With SCAN, we obtain for a thin (001)-oriented layer of ZrO2 (about 8 Å thick, with S for the outermost O) a conduction band minimum below the vacuum level of 5.18 eV.
With PBE, we obtain for the (11-20) surface of MgZnO2 in R3m (8.1 Å film) a conduction band minimum below the vacuum level of 3.61 eV.
With HSE06@PBE, we obtain for the (110) face of Pb2SSe in P4/mmm, tetragonal (6.0 Å film) a conduction band minimum below the vacuum level of 2.84 eV.
With PBEsol, we obtain for the (010) face of ZrTiO4 in Pc, monoclinic (14.9 Å film) a conduction band minimum below the vacuum level of 4.18 eV.
With r2SCAN+rVV10, we obtain for the (11-20) face of wurtzite CdO (7.3 Å film) a conduction band minimum below the vacuum level of 5.09 eV.
With LDA, we obtain for the (11-20) face of Zn2AsBr in R3m, rhombohedral (4.1 Å film) a conduction band minimum below the vacuum level of 3.62 eV.
Calculations on a 2D sheet of BiSbTe3 in R3m, rhombohedral (1 layer) with HSE06@PBE (remark: doubtful) yield a conduction band minimum below the vacuum level of 4.01 eV.
Calculations on the (100) face of HfTiO4 in I-4m2, tetragonal (3.9 Å film) with LDA+U yield a conduction band minimum below the vacuum level of 3.48 eV.